Computed values

* Cl2 adsorption complex on OH-covered amorphous InGaZnO4, with 6.9 OH groups/nm², associative (non-dissociative) adsorption at 0.86 nm⁻²: r²SCAN+rVV10 (remark: one small patch, and a learned potential made the glass; the surface is metastable, as it has a lower form) shortest bond from adsorbate Cl to surface O 2.24 Å, shortest O-H···Cl hydrogen bond length, from surface H to acceptor Cl 2.30 Å, maximum adsorption-induced Cl–Cl bond length change 0.118 Å
* monoclinic HfO2, barium at the hafnium position, ground-state structure at each charge state q: r²SCAN (remark: not checked against measurements) relaxation volume in charge state -2 with the Fermi level at the valence band maximum 20.0 Å³, relaxation volume in charge state -2 with the Fermi level at the conduction band minimum 18.3 Å³, gradient of formation energy against tensile biaxial strain, (001) plane, charge -2, p-type limit (EF at VBM) -435 meV/%, strain coefficient of the formation energy for uniaxial stress along [100], tension positive, charge state q = -2, EF = VBM -191 meV/%
* titanium impurity at the (10-12)[1-210] symmetric tilt boundary in hexagonal close-packed ruthenium, Ru-site substitution at the loosest site, GB area per solute 0.69 nm²: r²SCAN (remark: this method missed its lab check) impurity segregation energy with respect to the substitutional position in bulk Ru (negative = attractive) -0.38 eV
* TiN(111), with a full layer of O in the places of the next N, and H on one O in three, reaction O-H* + Ru(EtCp)2 → O-Ru(EtCp)* + EtCpH (Ru(EtCp)2 = bis(ethylcyclopentadienyl)ruthenium), 0.93 nm² cell: optB88-vdW//r²SCAN+rVV10 (remark: not checked against measurements) reaction energy from the separated reactants to the adsorbed products 0.23 eV, reaction energy to the fully separated products, referenced to the separated reactants 0.78 eV, energy of desorption of the volatile product 0.56 eV
* half-OH, half-H terminated Si(100)-(2×1) surface (one of each per dimer, every OH on the same side of the row), etch step (*Si)2(*SiH)Si(OH) + HBr(g) → (*Si)2(*SiH)SiBr + H2O(g) (HBr replacing OH), A = 1.18 nm² per surface cell: ωB97M-V//r²SCAN+rVV10 with a CCSD(T) cluster correction (remark: r2SCAN+rVV10 missed its lab check on barriers; a higher saddle may lie on the way; the saddle covers only a later part of the step; the saddle covers only part of the step) reverse barrier from the adsorbed products 0.78 eV
* MoOCl2 adsorbed on Mo/N-terminated β-Mo2N(001): r²SCAN+rVV10//rev-vdW-DF2 (remark: the same calculation in rev-vdW-DF2 missed its lab check; some starts fell apart, so it may be short-lived) Ead (negative = bound) -5.20 eV, formation energy referenced to solid Mo and gas-phase HCl, H2O and H2 -4.24 eV
* amorphous SiO2 with 4.1 OH per nm², reaction O-H* + MoO2Cl2 → O-MoO2Cl* + HCl at a full inhibitor layer of pinacolborane (bound by HBpin + H* → BC6H12O2* + H2; 2.8 per nm²), less one molecule per cell,, 1.45 nm² cell: rev-vdW-DF2//r²SCAN+rVV10 (remark: not checked against measurements; one patch of a glass that a learned potential made; the slab has a lower form) ETS relative to the separated reactants 0.20 eV, activation barrier from the adsorbed state 0.70 eV, reaction energy from the separated reactants to the adsorbed products -0.08 eV, reaction energy to the fully separated products, referenced to the separated reactants 0.29 eV
* Nb adatom on Al/Nb-terminated D022 Al3Nb(112), ideal bulk-truncated surface: r²SCAN (remark: not checked against measurements; its lowest form is Nb on Al's site plus Al adatom; a lower path may exist; uses lower magnetic states in which it wasn't relaxed) effective attempt frequency ν* (Vineyard) for migration along [11-1] 5.6 THz, size of the imaginary frequency along the reaction coordinate at the transition state, migration along [11-1] 1.8 THz
* HI on Al-terminated Al3Ti(110): RPBE//rev-vdW-DF2 (remark: the same calculation in rev-vdW-DF2 missed its lab check; some starts fell apart, so it may be short-lived) Ead (negative = bound) 0.02 eV
* Ge in place of one Si atom in the top plane of the Si/Ti-terminated C54-TiSi2(131) surface, lattice parameters a < b < c: rev-vdW-DF2 (remark: this method missed its lab check on pure metals) substitution energy E_sub (Ge on the Si site, elemental solid reference states) -0.18 eV, segregation energy ΔE_seg referenced to a like site 4.6 Å beneath the surface (negative values favour this site) -0.45 eV
* bare (100) facet of NiO, reaction Ni* + BCl3(g) → [1 B in Ni's place, with 1 Cl adsorbed]* + NiCl2(g) at a top Ni atom (originally bonded to 5 O), A = 1.38 nm² per surface cell: RPBE//r²SCAN+rVV10 (remark: not checked against measurements) ΔE of the conversion reaction -0.34 eV
* amorphous In-Ga-Zn oxide (In:Ga:Zn = 3:1:1), O atom (neighbours Ga at 1.85 Å (which has 4 O), Zn at 1.95 Å (4 O), In at 2.24 Å (6 O), In at 2.30 Å (5 O)), defect-free, quenched sample 4, 1 eV broadening, energy scale calibrated to ZnO's measured peak: r²SCAN with a full core hole (remark: not checked against measurements; a learned potential made the glass) O K-edge absorption cross section at the 1st of 4 peaks 1.17 Mb, σ_abs at O K-edge peak 2 of 4 0.69 Mb, σ_peak (O K-edge XAS, peak 3 of 4) 0.74 Mb, σ_abs at the 4th of 4 O K-edge maxima 0.40 Mb